First-principles data

Formula & Symmetry & Functional & Average volume per atom [Å³/atom] \\
\hline
CrMnAl & I4mm & MACE-MPA-0 (machine-learned potential) & 12.2 \\